Calculated properties

| compound | symmetry | case | functional | remark | maximum zone-center phonon frequency (no LO-TO splitting) [cm⁻¹] |
|---|---|---|---|---|---|
| SrAl2O4 | Fd-3m | - | PBEsol | without LO-TO splitting | 751 |
| hafnium digermanide | No. 63 | - | PBEsol | without LO-TO splitting | 240 |
| Zn$_2$Be$_2$TeSe$_3$ | No. 6 | +2% biaxial strain parallel to (100), zero out-of-plane strain | PBEsol | without LO-TO splitting | 480 |
| TcRb$_2$CsO$_4$ | No. 82 | - | r²SCAN | without LO-TO splitting | 799 |
| rock-salt TiC | Fm-3m | +1.5% uniaxial strain along [001] | MEAM (force field) | without LO-TO splitting | 709 |
| SnPbSe$_2$ | No. 160 | - | revPBE0 | without LO-TO splitting | 171 |
| Hg5SSeTe3 | R3m | -2% uniaxial strain along [0001] | SOGGA | without LO-TO splitting | 247 |
| Ti2Sn | I4/mmm | +2.4% shear strain between [001] and [100] | r²SCAN | without LO-TO splitting | 270 |
| AuPtIrTi | No. 47 | - | PET-OMat-S (machine-learned potential) | without LO-TO splitting | 189 |
| L12 Ni3Ge | Pm-3m | -1.5% biaxial strain in the (111) plane | CHGNet 0.3.0 (machine-learned potential) | without LO-TO splitting | 210 |
| GaZnAsO | No. 29 | - | PBEsol | without LO-TO splitting | 470 |
| RuLiF$_6$ | No. 149 | ε$_{biax}$ = +1% in the (11-20) plane | r²SCAN | without LO-TO splitting | 652 |
| Hf2ZrGa3 | Cmmm | +0.75% biaxial strain in the (001) plane | HSE06 | without LO-TO splitting | 218 |
| InCr$_4$ | No. 87 | - | HSE06 | without LO-TO splitting | 335 |
| Sr2La2Ag2SeS5 | Cm | - | PBEsol | without LO-TO splitting | 294 |
| Pd$_2$Co$_2$Sr$_3$BaN$_2$ | No. 69 | ε$_{biax}$ = +0.5% in the (010) plane | r²SCAN | without LO-TO splitting | 813 |
| BaPdZnAl | R3m | - | HSE06 | without LO-TO splitting | 272 |
| AgRbCl$_2$ | No. 129 | - | r²SCAN | without LO-TO splitting | 234 |
| Pb$_2$Cu$_2$ScCa | No. 164 | +1.5% biaxial strain parallel to (0001), zero out-of-plane strain | SevenNet-0 (machine-learned potential) | without LO-TO splitting | 157 |
| CoFe$_2$Ge | No. 123 | ε$_{biax}$ = -1% in the (100) plane | PET-OMat-S (machine-learned potential) | without LO-TO splitting | 284 |
| ScSr$_2$O$_3$Cl | No. 129 | +1.5% uniaxial strain parallel to [110] | r²SCAN | without LO-TO splitting | 663 |
| PdPt$_7$ | No. 225 | - | PBEsol | without LO-TO splitting | 216 |
| AuPS$_2$ | No. 8 | - | HSE06+D3 | without LO-TO splitting | 694 |
| RhSrSi | No. 129 | keeping the SrCoSi lattice | r²SCAN | without LO-TO splitting | 393 |
| FeLiF$_6$ | No. 148 | strained +5.4% in shear between [0001] and [11-20] | r²SCAN | without LO-TO splitting | 680 |
| CaHfGeO5 | C2/c | +2% biaxial strain in the (001) plane | r²SCAN | without LO-TO splitting | 859 |
| CSi5 | P2/m | - | PBEsol | without LO-TO splitting | 846 |
| Al3 Cu1 Nb1 Ta1 | R3m, #160 | -2% uniaxial strain along [1-100] | PBEsol | without LO-TO splitting | 564 |
| InSr$_2$ | No. 139 | - | rev-vdW-DF2 | without LO-TO splitting | 108 |
| InPt$_2$Y | No. 225 | - | PBEsol | without LO-TO splitting | 181 |
| Pd$_2$YMg$_2$ | No. 139 | - | r²SCAN | without LO-TO splitting | 341 |
| ordered Ge$_{1.5}$Si$_{1.5}$C | No. 25 | under 6 GPa | r²SCAN | without LO-TO splitting | 663 |